fluorinated hexagonal (wurtzite) ZnO(10$\bar{1}$0) with a surface F density of 11.9 nm⁻², surface F atom (bonded to Zn, and to Al of the adsorbate; 0.1 Å below the adsorbate-free surface's top heavy atom) beside reacted AlMe2Cl (split into C2H6Al (on F, O and Zn) and Cl (on Zn)), adsorbed at an areal density of 0.75/nm² | r2SCAN+rVV10 (remark: the surface is metastable, as it has a lower form; other products may be lower) | F-Zn bond distance 1.94 Å | distance from surface F to the bonded Al atom of the adsorbate 1.73 Å